Simulation summary

zinc manganese selenide Zn₃MnSe₄ (I-42m); r2SCAN; upper limit of the phonon spectrum: 246 cm^-1; highest zone-centre LO frequency: 246 cm^-1; mean phonon frequency: 152 cm^-1; Debye temperature from the first moment of the phonon density of states: 292 K; largest phonon band gap: 0 cm^-1; ZPVE: 28.3 meV atom⁻¹
calcium tin telluride Ca₄SnTe₅ (I4/mmm); r²SCAN+rVV10; upper limit of the phonon spectrum: 217 cm^-1; highest zone-centre LO frequency: 215 cm^-1; mean phonon frequency: 116 cm^-1; Debye temperature from the first moment of the phonon density of states: 222 K; largest phonon band gap: 14 cm^-1; ZPVE: 21.5 meV atom⁻¹